{"formula": "a free-standing (0001) film of 6 cation layers cut from wurtzite (P63mc) ZnO", "case": "2×2 cell, with 4 × (NH2⁻ added on the positive face and H⁺ added on the negative face) per 36 Å² cell", "xc": "r2SCAN+rVV10", "remark": "not checked against measurements; some molecules are loosely bound and turn easily; sensitive to the arrangement of H", "vacuum level difference between the polar faces (positive minus negative) [eV]": -0.12}
{"formula": "freestanding HfO2 membrane with (101) faces and 8 cation layers, derived from the polar oIII polymorph (Pca2_1)", "case": "polar axis [001], 1 added O (peroxo) per side per 36 Å² cell", "xc": "HSE06 on r2SCAN+rVV10 geometries", "remark": "not checked against measurements; it may have no barrier to the lower form; only metastable", "vacuum level difference between the polar faces (positive minus negative) [eV]": -3.12}
{"formula": "freestanding ZrO2 membrane with (111) faces and 5 cation layers, derived from the polar oIII polymorph (Pca2_1)", "case": "polar axis [001], H2O-covered surfaces (2 H2O/46 Å² each)", "xc": "PBEsol on r2SCAN+rVV10 geometries", "remark": "not checked against measurements; it may have no barrier to the lower form; sensitive to the arrangement of H; only metastable", "vacuum level difference between the polar faces (positive minus negative) [eV]": -0.91}
{"formula": "freestanding Hf0.5Zr0.5O2 membrane with (101) faces and 8 cation layers, derived from the polar oIII polymorph (Pca2_1)", "case": "polar c axis, layer-by-layer Hf/Zr ordering, 3 adsorbed HCl per face per 37 Å² surface unit cell", "xc": "PBEsol on r2SCAN+rVV10 geometries", "remark": "not checked against measurements; it may have no barrier to the lower form; sensitive to the arrangement of H; only metastable", "vacuum level difference between the polar faces (positive minus negative) [eV]": -0.44}